{"compound": "Cu₂Ag₂Zn", "space_group": "No. 139", "system": "keeping the Pd₂Ag₂Zn lattice", "method": "HSE06", "density of states N(E) averaged over approximately EF ± 0.2 eV [states/eV per atom]": 0.258}
{"compound": "LaNi₄Si", "space_group": "No. 65", "method": "HSE12s+SOC", "density of states N(E) averaged over approximately EF ± 0.2 eV [states/eV per atom]": 0.432}
{"compound": "dicobalt carbide", "space_group": "No. 58", "system": "-0.75% biaxial strain parallel to (001)", "method": "PBEsol", "density of states N(E) averaged over approximately EF ± 0.2 eV [states/eV per atom]": 0.907, "energy difference ΔE with respect to the unstrained lattice [meV per atom]": 1.404, "average of the two in-plane principal stresses (tension taken as positive) [GPa]": -3.505}
{"compound": "Zr₃Ti₃Ge₂As", "space_group": "No. 189", "system": "+2% biaxial strain parallel to (0001)", "method": "PBEsol", "density of states N(E) averaged over approximately EF ± 0.2 eV [states/eV per atom]": 0.394, "average of the two in-plane principal stresses (tension taken as positive) [GPa]": 4.537}
{"compound": "AgCuGa₂", "space_group": "No. 139", "method": "LDA", "density of states N(E) averaged over approximately EF ± 0.2 eV [states/eV per atom]": 0.325, "avg. Fermi velocity vF [10⁵ m/s]": 10.74}
{"compound": "NbRh₂Al", "space_group": "No. 123", "system": "keeping the MoRh₂Al lattice", "method": "PBEsol", "density of states N(E) averaged over approximately EF ± 0.2 eV [states/eV per atom]": 0.520, "avg. Fermi velocity vF [10⁵ m/s]": 5.952, "ħω_p (directional average) [eV]": 6.577, "ωp (basal plane) [eV]": 6.462, "ωp ∥ c [eV]": 6.801, "direction-averaged resistivity scaling figure of merit (ρ0λ) [10⁻¹⁶ Ω m²]": 7.989}
{"compound": "dimanganese arsenide", "space_group": "No. 129", "measured": "ordered moment = 3.5 μB (tetragonal, for Mn, 290 K, Mn II site)", "method": "LDA", "density of states N(E) averaged over approximately EF ± 0.2 eV [states/eV per atom]": 0.965, "degree of spin polarisation around EF [%]": -34.42, "highest spin moment of any atom [Bohr magnetons]": 3.158}
{"compound": "Co₂FeSn", "space_group": "No. 123", "method": "BLYP", "density of states N(E) averaged over approximately EF ± 0.2 eV [states/eV per atom]": 0.718, "avg. Fermi velocity vF [10⁵ m/s]": 2.874, "degree of spin polarisation around EF [%]": -41.84, "highest spin moment of any atom [Bohr magnetons]": 2.868}
{"compound": "SnGe", "space_group": "P-6m2", "system": "+0.75% uniaxial strain along [0001]", "method": "HISS", "density of states N(E) averaged over approximately EF ± 0.2 eV [states/eV per atom]": 0.009}
{"compound": "Y3CoAl3Si2", "space_group": "P-62m", "method": "WC", "density of states N(E) averaged over approximately EF ± 0.2 eV [states/eV per atom]": 0.277}
{"compound": "Cu2ZnSnS4", "space_group": "P-42m", "method": "PBEsol", "density of states N(E) averaged over approximately EF ± 0.2 eV [states/eV per atom]": 0.075}
{"compound": "BaAuIn₃", "space_group": "No. 107", "system": "-1% biaxial strain parallel to (110)", "method": "MS2", "density of states N(E) averaged over approximately EF ± 0.2 eV [states/eV per atom]": 0.399}
{"compound": "HfZrMo₂Si₂", "space_group": "No. 8", "method": "PBEsol", "density of states N(E) averaged over approximately EF ± 0.2 eV [states/eV per atom]": 0.579, "G_VRH [GPa]": 105.5, "Young's modulus (Voigt–Reuss–Hill average) [GPa]": 266.9, "ħω_p (directional average) [eV]": 2.276, "direction-averaged resistivity scaling figure of merit (ρ0λ) [10⁻¹⁶ Ω m²]": 29.89, "VRH Poisson's ratio": 0.265}
{"compound": "Ge₄Si₃C", "space_group": "No. 6", "system": "-3.6% biaxial strain parallel to (100)", "method": "optB88-vdW", "density of states N(E) averaged over approximately EF ± 0.2 eV [states/eV per atom]": 0.160}
{"compound": "Ca₃Zn", "space_group": "No. 187", "method": "LDA (VWN)", "density of states N(E) averaged over approximately EF ± 0.2 eV [states/eV per atom]": 1.185}
{"compound": "In₃GaN₂As₂", "space_group": "No. 38", "method": "PBEsol", "density of states N(E) averaged over approximately EF ± 0.2 eV [states/eV per atom]": 0.192, "G_VRH [GPa]": 30.63, "Young's modulus (Voigt–Reuss–Hill average) [GPa]": 82.18, "VRH Poisson's ratio": 0.341, "calculated Vickers hardness (empirical relation) [GPa]": 4.626, "longitudinal wave velocity of the polycrystalline aggregate [km s⁻¹]": 4.535}